DFT results

[PBEsol] orthorhombic Ga5Mg2Zn (space group Cmmm): density = 5.519 g/cm³, mean distance to the nearest neighbour = 2.862 Å, lattice constant a = 5.737 Å, lattice constant b = 8.381 Å, lattice constant c = 5.790 Å, mean distance from the Mg site to its 12 nearest neighbours = 2.909 Å
[PBEsol] triclinic Ge3N4O2Si (space group P1): formation energy = -0.9 eV/atom
[r2SCAN] MgCdS2 (space group Pmmn): formation energy = -1.2 eV/atom
[PET-OMat-S (machine-learned potential)] TaRh (space group Pnma): volume = 16 Å³/atom
[r2SCAN] C15 Cr2Ti: density = 6.352 g/cm³, mean distance to the nearest neighbour = 2.551 Å, lattice constant a = 6.823 Å, mean distance from the Ti site to its 16 nearest neighbours = 2.860 Å; vs measured: a = 6.93 Å (C15, Ti positions partly replaced by Cr)
[MS-PBEl] trigonal Ag2CsNaTe2 (space group P-3m1): computed smallest direct gap = 0.596 eV
[r2SCAN] orthorhombic Al2AsGa2P2Sb (space group Cmm2): mean electron effective mass = 0.18 m_e
[Stillinger-Weber (force field)] rhombohedral CdHg3S5Zn (space group R3m): bulk modulus = 75 GPa
[HISS] NaTbO2 (space group I41/amd), -1% biaxial strain in the (001) plane: volume = 14 Å³/atom
[PBEsol] tetragonal CuV (space group P4/mmm): volume = 12 Å³/atom
[PBEsol] Cd3Mg2Se2Te3 (space group R3m): computed smallest direct gap = 0.514 eV
[AM05] tetragonal AlAuCa (space group P4/nmm): volume = 22 Å³/atom
[HSE06] SnSi2Ge3 (space group Cm): computed band gap = 0.7 eV
[AM05] tetragonal FeInLa3 (space group P4mm): density of states within about 0.2 eV of the Fermi level = 0.847 states/eV per atom
[r2SCAN] monoclinic Ag2BaS2SiTe2 (space group C2), (001) plane strained biaxially by +1.6%: energy relative to the unstrained cell = 1.797 meV/atom, mean in-plane stress, positive in tension = 0.640 GPa
[PBEsol] orthorhombic NSi2SrZn2 (space group Fmmm): density of states within about 0.4 eV of the Fermi level = 0.206 states/eV per atom, highest zone-centre vibration of the computed cell = 1031 cm⁻¹
[r2SCAN] HT-GePtTi: density of states within about 0.4 eV of the Fermi level = 0.400 states/eV per atom, shear modulus (Hill average) = 80.60 GPa, Young's modulus (Hill average) = 211.5 GPa, Poisson's ratio (Hill average) = 0.312, longitudinal speed of sound in a polycrystal = 5.129 km/s, transverse speed of sound in a polycrystal = 2.682 km/s
[HSE06] orthorhombic Cl2CuLi4N (space group Immm): formation energy = -1.1 eV/atom
[HSE06] tetragonal HfRu3Ti2 (space group P4/mmm): computed band gap = 0.0 eV
[r2SCAN] tetragonal Si2Ti2V (space group P4/mbm): formation energy = -0.7 eV/atom
[HSE12] tetragonal CdIrRhTi (space group I-4m2), at the lattice parameters of TiIrRhIn: density of states within about 0.2 eV of the Fermi level = 0.290 states/eV per atom, mean Fermi velocity = 7.854 10⁵ m/s
[PET-OMAD-S (machine-learned potential)] trigonal Al2C2MoNb3 (space group P3m1): bulk modulus = 167 GPa
[HSE06] tetragonal Hf4RhZn (space group P4/mmm), (001) plane strained biaxially by +3%: computed band gap = 0.0 eV
[r2SCAN] cubic CuRhScZr (space group F-43m), (001) plane strained biaxially by +2.25%: lowest optical phonon at the zone centre (negative if imaginary) = 68.60 cm⁻¹